Pd3Au3Cu2 (100) [Immm], 3.9 Å film; r2SCAN meta-GGA; work function φ: 5.00 eV